Simulation summary

formula  space group  system  theory  static dielectric constant ε0
beryllium peroxide  Pa-3  +2% biaxial strain in (001), no Poisson relaxation  r2SCAN+D3(BJ)-ATM  19.8
Rb2GeF2Cl4  I4/mmm  -  r2SCAN+D3(BJ)-ATM  5.9
Mg2Cd3S4Se  Imm2  -  DFT-r2SCAN  7.9
bismuth tin oxide  C2/m  external pressure of 12 GPa  r2SCAN+D3(BJ)  30.4